At the HSE06 (partly with r2SCAN force constants) + T-matrix and Boltzmann transport level, Ru on Si's site in zinc-blende GeSi (space group F-43m) (ordered model, neutral, 1e20 defects/cm³) (remark: the same calculation in r2SCAN missed its lab check; from a small supercell, whose images affect the defect strongly; the real, disordered material conducts heat much less well) shows a lattice thermal conductivity κL at 200 K of 78.4 W/(m·K), a lattice thermal conductivity κL at 400 K of 44.9 W/(m·K) and a lattice thermal conductivity κL at 600 K of 33.4 W/(m·K). According to r2SCAN + dilute-defect thermodynamics with r2SCAN vibrations, interstitial Y in YSi (space group #63) (most favourable hollow-site position identified, excluding dumbbell configurations) (remark: not checked against measurements; uses lower magnetic states in which it wasn't relaxed) has a base-10 logarithm of the equilibrium number of defects per lattice site at 400 °C in the stoichiometric compound of -47.2, a log10 of the equilibrium defect concentration per lattice site at 400 °C with 0.2 at.% excess Si of -55.2 and a log10 of the equilibrium defect concentration per lattice site at 400 °C with 0.2 at.% excess Y of -34.7. At the transition-state theory on HSE06-D3(BJ)//r2SCAN+rVV10 level, the reaction O-H* + AlMe2(OiPr) → O-AlMe(OiPr)* + CH4 (AlMe2(OiPr) = isopropoxodimethylaluminium) at a full inhibitor layer of acetic acid (bound by AcOH + OH* → C2H3O2* + H2O; 5.4 per nm²), less one molecule per cell, on a-Al2O3 (7.2 OH/nm²) (1.11 nm² supercell, gas pressure 10 Pa) (remark: not checked against measurements; one patch of a glass that a learned potential made; the reference layer relaxed to a lower form; the slab has a lower form; with estimated vibrations) shows an Arrhenius Ea of the reaction from the adsorbed state at 250 °C of 1.59 eV, a decadic logarithm of the rate coefficient in s⁻¹ for reaction out of the adsorbed state at 250 °C of -1.8, a log10 of the reverse rate constant in s⁻¹ at 250 °C of 7.5 and a log10 of the reactive sticking coefficient at 250 °C of -8.1. According to r²SCAN, Si:Sn (Fd-3m, [Sn] = 7.7×10²⁰ cm⁻³, 1.56% of Si sites) (periodic charge-neutral doping, pristine r2SCAN lattice constants, SOC not included) (remark: the same calculation in HSE06 missed its lab check) has a calculated Δ(EC − EV) on doping for the host-like band edges of -0.037 eV.